Calculated properties

At the HSE06 level, ordered Sn0.5Ge0.5O2 (110) (I41md, #109) (t_film = 4.7 Å) shows a theoretical smallest direct gap of 3.566 eV.